1. Nb$_3$WFe$_2$ intermetallic (space group P4/mmm): r2SCAN density of electronic states g(E) within roughly 0.2 eV on either side of the Fermi level 0.726 states/eV per atom, spin polarisation near the Fermi level 19.99 %, max. atomic spin moment m$_s$ 1.932 μB